Calculated properties

## Fe13Ge3 [Pm-3m], Al substituting for Fe (site 2 of 4), 1 in 26
r²SCAN+rVV10 results
density of states within about 0.4 eV of the Fermi energy: 0.716 states/eV per atom
degree of spin polarisation around EF: -48.71 %
net spin magnetisation per cell: 61.37 μ_B
largest single-site spin moment (m_max): 2.849 μ_B

## cubic FeSrO3
PBEsol results
density of states within about 0.4 eV of the Fermi energy: 0.243 states/eV per atom
degree of spin polarisation around EF: -34.55 %
largest single-site spin moment (m_max): 2.664 μ_B
observed: ordered moment = 2.7 μB (cubic perovskite, for Fe, 77 K, stoichiometric, helical order)

## Hf2TaSnS8 [P3m1], neutral Sn-on-Hf antisite (site 1 of 2), 48-atom cell
HSE06+D3(BJ) results
remark: doubtful: the average over energy may be far from the value at the Fermi level itself, and can even change the other way
density of states within about 0.4 eV of the Fermi energy: 0.147 states/eV per atom

## Mg2Ag5Cu [Pbam]
HSE06 results
density of states within about 0.4 eV of the Fermi energy: 0.241 states/eV per atom

## Pd3Se4 [R-3m]
HSE03 results
density of states within about 0.4 eV of the Fermi energy: 0.327 states/eV per atom

## 1T-NbS2 [P-3m1]
r²SCAN-L results
density of states within about 0.4 eV of the Fermi energy: 0.546 states/eV per atom

## Sn4IrRuCa2 [Pm]
HSE06 results
density of states within about 0.4 eV of the Fermi energy: 0.373 states/eV per atom

## Cu3AsSe4 [Pmm2]
mBEEF results
density of states within about 0.4 eV of the Fermi energy: 0.518 states/eV per atom

## NiAs-type ScTe, Nb substitutional on Sc (NbSc), 1 in 24
WC results
density of states within about 0.4 eV of the Fermi energy: 0.820 states/eV per atom

## MoWNb2Si8 [Cmm2], neutral vacant Si site (VSi) (next to 1 Mo, 1 Nb, 5 Si and 3 W), 36-atom cell
r2SCAN results
density of states within about 0.4 eV of the Fermi energy: 0.310 states/eV per atom

## Al6CuRu5 [C2/m]
r2SCAN results
density of states within about 0.4 eV of the Fermi energy: 0.492 states/eV per atom

## Sn2Mg2Ca2Ba [R-3m], Pb substitutional on Mg (PbMg), 1 in 8
optB88-vdW results
density of states within about 0.4 eV of the Fermi energy: 0.301 states/eV per atom